{"formula": "rhombohedral KYO2", "sg": "R-3m", "case": "evaluated at temperature T = 600 K", "xc": "DFT (r2SCAN)", "phonon frequency below which 50% of the heat is carried [cm-1]": 97, "phonon frequency below which 90% of the heat is carried [cm-1]": 230}
{"formula": "rhombohedral tricobalt tellurate", "sg": "R3", "xc": "r2SCAN+U and HSE06", "stiffness coefficient c15 [GPa]": 0.0}
{"formula": "tetragonal Zr3SiO8", "sg": "I-42m", "case": "conduction electrons", "xc": "r2SCAN + SOC", "thermopower at 600 K for a doping level of 1e+18 cm⁻³ [μV/K]": -795, "thermopower at 600 K for a doping level of 1e+19 cm⁻³ [μV/K]": -597, "thermopower at 600 K for a doping level of 1e+20 cm⁻³ [μV/K]": -400, "thermopower at 600 K for a doping level of 1e+21 cm⁻³ [μV/K]": -211}
{"formula": "monoclinic LaGaSe2", "sg": "Pm", "xc": "r2SCAN+rVV10 and r2SCAN", "average LO phonon energy [meV]": 23}
{"formula": "monoclinic MnZrSe3", "sg": "C2/m", "xc": "DFT (r2SCAN)", "1D u_rms(Mn) at 0 K [angstrom]": 0.056, "1D u_rms(Zr) at 0 K [angstrom]": 0.044, "1D u_rms(Se) at 0 K [angstrom]": 0.046}
{"formula": "orthorhombic GST124", "sg": "Pbam", "xc": "r2SCAN + SOC", "remark": "The undoped crystal's own electrons and holes change the coefficient by 10 μV/K or more up to 10¹⁸ per cm³ at 300 K, up to 10²⁰ at 600 K and up to 10²⁰ at 900 K, and the second set's often at heavier doping and lower temperature too. Those values, of which some even have their sign reversed, hang on the gap, and on giving electrons and holes the same relaxation time. r2SCAN usually makes a gap too narrow. HSE06 gives these bands a gap of 0.38 eV", "300 K intrinsic carrier concentration [cm^-3]": 6.7e+17, "600 K intrinsic carrier concentration [cm^-3]": 1.2e+19, "900 K intrinsic carrier concentration [cm^-3]": 4.5e+19}
{"formula": "half-Heusler YNiBi", "sg": "F-43m", "xc": "DFT (r2SCAN)", "wavenumber of the most intense infrared band [cm-1]": 180, "intensity of the strongest infrared line [km/mol]": 337, "total intensity of the IR-active modes [km/mol]": 359, "highest polar longitudinal optical phonon frequency [cm-1]": 192}
{"formula": "BaMo2TeO9", "sg": "P21", "xc": "DFT (r2SCAN)", "maximum TSM electromechanical coupling k² [%]": 17.8, "largest thin-film piezoelectric coefficient e_31,f [C/m2]": 1.15, "maximum energy harvesting figure of merit [GPa]": 5.1}
{"formula": "1T-ZrSe2", "sg": "P-3m1", "xc": "r2SCAN+rVV10", "specific heat c_v at 298 K [J/g·K]": 0.286}
{"formula": "tetragonal TaGa2Al", "sg": "I-4m2", "xc": "PBEsol + SOC", "phonon energy at 50% accumulation of the 77 K electrical resistivity [meV]": 16}
{"formula": "antiperovskite Dy3AlC", "xc": "DFT (r2SCAN)", "remark": "without LO-TO splitting", "highest optical phonon frequency at Γ [cm-1]": 273}
{"formula": "hexagonal CrNb4S8", "sg": "P63/mmc", "xc": "DFT (r2SCAN)", "remark": "without LO-TO splitting", "highest optical phonon frequency at Γ [cm-1]": 408}